Calculated properties

Within GGA-PBEsol, MoPtO₄ [P2/c] (in the NiMoO₄ lattice) is found to have an optical reflectivity at a wavelength of 589 nm of 48.75 %, a refractive index n (λ = 589 nm) of 3.011, an extinction coefficient κ (λ = 589 nm) of 2.723, a refractive index n (λ = 193 nm) of 2.152 and an extinction coefficient κ (λ = 193 nm) of 1.571.
Experimentally, HgO (yellow, Pnma) has a refractive index of 2.37. Within LDA, zinc-blende HgO is found to have an optical reflectivity at a wavelength of 589 nm of 24.31 %, a refractive index n (λ = 589 nm) of 2.534, an extinction coefficient κ (λ = 589 nm) of 0.950, a refractive index n (λ = 193 nm) of 2.091 and an extinction coefficient κ (λ = 193 nm) of 0.419.
Ni3Sn2Sb [P4/mmm] was studied in r²SCAN, where its optical reflectivity at a wavelength of 589 nm equals 59.66 %, its extinction coefficient κ (λ = 589 nm) equals 3.710, its refractive index n (λ = 193 nm) equals 0.921 and its extinction coefficient κ (λ = 193 nm) equals 2.830.
Within r²SCAN, TiGe₂ [Pnma] (in the WGe₂ lattice) (remark: doubtful: a control may not isolate what it is meant to, or may not be quite as described) is found to have an optical reflectivity at a wavelength of 589 nm of 54.53 %, a refractive index n (λ = 589 nm) of 3.867, an extinction coefficient κ (λ = 589 nm) of 3.215, a refractive index n (λ = 193 nm) of 1.454 and an extinction coefficient κ (λ = 193 nm) of 2.979.
NiMnS₂ [P4̄m2] was studied in rev-vdW-DF2, where its optical reflectivity at a wavelength of 589 nm equals 42.17 %, its refractive index n (λ = 589 nm) equals 2.802, its extinction coefficient κ (λ = 589 nm) equals 2.219, its refractive index n (λ = 193 nm) equals 1.546 and its extinction coefficient κ (λ = 193 nm) equals 1.617.
Ge₃Si₃C₄ [Imm2] (shear strain of +1.5% between the [010] and [100] directions) was studied in GGA-PBEsol, where its optical reflectivity at a wavelength of 589 nm equals 18.99 %, its refractive index n (λ = 589 nm) equals 2.405, its extinction coefficient κ (λ = 589 nm) equals 0.530, its refractive index n (λ = 193 nm) equals 2.393 and its extinction coefficient κ (λ = 193 nm) equals 2.802.
Heusler Co₂MnGe (+1.6% biaxial strain parallel to (001)) was studied in GGA-PBEsol, where its optical reflectivity at a wavelength of 589 nm equals 58.62 %, its refractive index n (λ = 193 nm) equals 2.091 and its extinction coefficient κ (λ = 193 nm) equals 1.817.
SnInAu₆ [Cmmm] (shear strain of +0.75% between the [100] and [010] directions) was studied in r²SCAN, where its optical reflectivity at a wavelength of 589 nm equals 74.06 %, its refractive index n (λ = 589 nm) equals 1.691, its extinction coefficient κ (λ = 589 nm) equals 4.340, its refractive index n (λ = 193 nm) equals 1.185 and its extinction coefficient κ (λ = 193 nm) equals 1.764.
GaPtMg [P6̄2m] was studied in r²SCAN, where its optical reflectivity at a wavelength of 589 nm equals 74.26 %, its refractive index n (λ = 589 nm) equals 2.065, its extinction coefficient κ (λ = 589 nm) equals 4.764, its refractive index n (λ = 193 nm) equals 1.000 and its extinction coefficient κ (λ = 193 nm) equals 1.734.
Within GGA-PBEsol, Ir₂CrMn [P2/m] is found to have an optical reflectivity at a wavelength of 589 nm of 68.56 %, a refractive index n (λ = 589 nm) of 5.630, an extinction coefficient κ (λ = 589 nm) of 5.260, a refractive index n (λ = 193 nm) of 0.896 and an extinction coefficient κ (λ = 193 nm) of 2.672.
Within r²SCAN, Hg₃MgS₂Se₂ [R3m] is found to have an optical reflectivity at a wavelength of 589 nm of 24.74 %, a refractive index n (λ = 589 nm) of 2.858, an extinction coefficient κ (λ = 589 nm) of 0.553, a refractive index n (λ = 193 nm) of 2.312 and an extinction coefficient κ (λ = 193 nm) of 1.577.
Within SCAN, Mn₂WGe [P4/mmm] (+0.75% biaxial strain parallel to (001)) is found to have an optical reflectivity at a wavelength of 589 nm of 62.59 %, a refractive index n (λ = 589 nm) of 5.061, an extinction coefficient κ (λ = 589 nm) of 4.168, a refractive index n (λ = 193 nm) of 1.659 and an extinction coefficient κ (λ = 193 nm) of 3.150.
Within r²SCAN, AgNi [P4/mmm] is found to have an optical reflectivity at a wavelength of 589 nm of 55.09 %, a refractive index n (λ = 589 nm) of 2.252, an extinction coefficient κ (λ = 589 nm) of 3.079, a refractive index n (λ = 193 nm) of 1.198 and an extinction coefficient κ (λ = 193 nm) of 1.417.
Within r²SCAN+rVV10, MoTi₂S₂Se₄ [P3m1] is found to have an optical reflectivity at a wavelength of 589 nm of 34.41 %, a refractive index n (λ = 589 nm) of 3.568, an extinction coefficient κ (λ = 589 nm) of 0.945, a refractive index n (λ = 193 nm) of 1.247 and an extinction coefficient κ (λ = 193 nm) of 1.854.
Sn₂MoS₂Se₄ [P3m1] (at 3 GPa) was studied in r²SCAN+rVV10, where its optical reflectivity at a wavelength of 589 nm equals 29.03 %, its refractive index n (λ = 589 nm) equals 3.208, its extinction coefficient κ (λ = 589 nm) equals 0.611, its refractive index n (λ = 193 nm) equals 2.187 and its extinction coefficient κ (λ = 193 nm) equals 2.344.
Within GGA-PBEsol, ZnIr₃Mn₂ [P4/mmm] (remark: not the ground state) is found to have an optical reflectivity at a wavelength of 589 nm of 68.21 %, a refractive index n (λ = 589 nm) of 3.639, an extinction coefficient κ (λ = 589 nm) of 4.927, a refractive index n (λ = 193 nm) of 1.177 and an extinction coefficient κ (λ = 193 nm) of 2.077.